Computed values

Within r2SCAN meta-GGA, heavily titanium-doped 4H-SiC (P6_3mc) with 1.56% carbon-site substitution (7.6×10²⁰ cm⁻³) (periodic array of neutral dopants, site beside 4 Si (quasi-cubic), at the undoped r2SCAN lattice, site symmetry m) (remark: not checked against measurements) is found to have a lattice strain along c if the cell were freed of 0.537 %, a lattice strain perpendicular to c if the cell were freed of 0.254 %, a linear lattice strain per dopant density of 4.60 Å³ and a calculated change in the band gap from the dopants' lattice strain alone of -0.014 eV.